Calculated properties

crystal & system & theory & remark & result \\
\hline
the aqueous equilibrium [RuO(OH)4] + C2H2O4 ⇌ [RuO2(C2O4)(H2O)] + 2 H2O & ligand, in any protonation state: oxalate & ωB97M-V/SMD//B3LYP-D4 with no outer waters & not checked against measurements, and ωB97M-V/SMD's mean absolute error on binding constants is 9.3 log units & log10 of the equilibrium constant at 25 °C -1.2; standard Gibbs energy of reaction at 25 °C 6.8 kJ/mol \\
perovskite-phase BaTiO$_{3}$ with Sr occupying 4 of the Ba sites and Zr occupying 4 of the Ti sites in 8 formula units & one quasi-random realization, no residual stress & HSE06 on r2SCAN+rVV10 geometries & not checked against measurements & energy relative to 0.5 perovskite BaTiO3 + 0.5 perovskite SrZrO3 36.7 meV per formula unit \\
reaction Ni(CH3CH(CH2)NCHCHNCH(CH3)CH3)(iPr-dad)* → Ni(iPr-dad)* + CH3CH(CH2)NCHCHNCH(CH3)CH3* on Al-terminated NiAl(100) & iPr-dad: 1,4-diisopropyl-1,4-diazabutadiene & RPBE//rev-vdW-DF2 & the saddle has no imaginary mode on a rigid slab; DFT didn't follow the whole path & activation barrier from the adsorbed reactant 0.85 eV \\
the reactant complex of the gas-phase silylation RuF5 + SiHCl3 → Ru(SiCl3)F4 + HF & quartet & ωB97X-D3(BJ) & - & H-F distance (bond that the reaction forms) 2.63 Å; H-F Mayer bond order (bond that the reaction forms) 0.00 \\
α-cristobalite SiO$_{2}$(101) surface with 2.4 OSi(CH3)3 and 2.4 OH groups per nm² & C atom (in a molecule with no bond to the surface; bonded to H and 2 C) of intact adsorbed 2,2,6,6-tetramethyl-3,5-heptanedione (enol), θ = 0.61 nm⁻² & r2SCAN+rVV10 & one of several forms of this termination & bond length C-H 1.08 Å; shortest bond length C-C 1.37 Å; longest bond length C-C 1.43 Å; height above the adsorbate-free surface's top heavy atom 1.3 Å \\
the reaction Si2H6* → 2 SiH3* on Si-terminated IrSi(011) (axes b < a < c) precovered with 5.1 F per nm² & 1.57 nm² cell & optB88-vdW//rev-vdW-DF2 & not checked against measurements; an adsorbed state may be short-lived; it may split as it lands & reaction energy (each species adsorbed separately) -2.21 eV \\
amorphous In-Ga-Zn-O (In:Ga:Zn = 10:1:1) & O atom (bonded to 2 In and 2 Zn; 2.93 Å from the defect) at an O vacancy (charge +2; the missing O was bonded to 2 In and 2 Zn; nearest metals Zn at 2.2 Å, In at 2.3 Å, In at 2.5 Å, Zn at 2.5 Å and In at 3.4 Å) & r2SCAN & such values missed their lab check; a learned potential made the glass & quadrupole coupling C_Q of ¹⁷O -2.08 MHz; field-gradient asymmetry η 0.52 \\
reaction ZrCpCl3* → Zr(cyclo[CCHCHCHCH])Cl3* + H* on Si-terminated ZrSi2(021) (axes c < a < b) & - & harmonic transition-state theory on r2SCAN+rVV10//rev-vdW-DF2 & the same calculation in rev-vdW-DF2 missed its lab check on barriers; the barrier may be too low, as DFT didn't follow the whole path & log10 of the forward rate constant in s⁻¹ (200 °C) 0.4; log10 of the forward rate constant in s⁻¹ (300 °C) 2.5; log10 of the forward rate constant in s⁻¹ (400 °C) 4.1; log10 of the backward rate constant in s⁻¹ (300 °C, per site at unit coverages) -2.1; log10 of the reaction probability per collision from the gas (300 °C) -2.7 \\